Task: estimate the DFT-r2SCAN result for Y<sub>3</sub>GeC [Pm-3m, no. 221].
Answer: spectral bandwidth of optical hyperbolicity 0.00 eV, C* (CIE L*C*h) 6, color coordinate L* 72, a* -1, b* 6 and smallest principal plasma frequency ħω_p 3.44 eV